Computed values

Calculations on polar orthorhombic (Pca21) ZrO2 with Y on 6.25% of the cation sites and compensating vacancies on 1.56% of the O sites ((111) film at -3% biaxial strain, one quasi-random Zr30Y2O63 cell, uniform polarization reversal through the tetragonal structure) with r2SCAN+rVV10 (remark: this method missed its lab check; the path passes a structure below both polar states; real films switch at far lower fields) yield an intrinsic coercive field for forward switching, from the steepest slope of the energy path of 8.7 MV/cm and an ideal coercive field from the steepest point of the switching energy profile, backward of 7.1 MV/cm.
Calculations on the gas-phase dissociation Sn(nBu)Cl3 → Sn(nBu)Cl2 + Cl with ωB97M-V//ωB97X-D3(BJ) (remark: not checked against measurements) yield an energy required to break the bond at T = 0 K of 3.80 eV.